First-principles data

compound, space group, case, method, remark, E_vac − E_F [eV], lab value
L12 TiZn3, Pm-3m, "(111) surface, 11.1 Å film", DFT (r2SCAN), -, 3.9, -
BiSbSe2Te, -, "I_{Te} center in a sheet, 14.3% I-doped", PBE+D3, -, 4.4, -
PtSTe, P3m1, "(11-20) surface, 9.6 Å film", DFT (PBEsol), -, 5.1, -
InBi2SbS2Te4, -, "Bi_{S}× center (next to 3 Bi, 2 In and 1 Sb) in a sheet, 20-atom supercell", LAK, doubtful, 4.9, -
orthorhombic SnCa3H2(1 1 0) slab, Cmcm, t_film = 6.9 Å, DFT (r2SCAN), -, 2.9, -
tetragonal WSi2(0 0 1) slab, -, t_film = 7.8 Å, PW91, -, 4.5, WSi2 (I4/mmm): work function 4.7 eV (approximate mid-value of reported values)
trigonal NbTaN2(10-10) slab, P-3m1, t_film = 7.5 Å, DFT (PBE), -, 4.4, -
hcp Ir, P63/mmc, "(10-10) surface, 7.1 Å film", r2SCAN+rVV10, -, 5.5, "Ir (fcc, Fm-3m): work function 5.27 eV (298 K)"
SnHf2S6, -, "V_{S}× center (next to 3 Hf) in a sheet, 27-atom supercell", DFT (PBEsol), -, 5.3, -
Ag2Cd, Immm, "(001) surface, 9.0 Å film", DFT (PBEsol), -, 4.3, -
monoclinic ZrHfSi2(0 1 0) slab, P21/m, t_film = 7.6 Å, WC, -, 3.6, -
Sb2Se2Te, -, "As_{Te} center in a sheet, substituted fraction x = 1/7", DFT (PBE), -, 5.5, -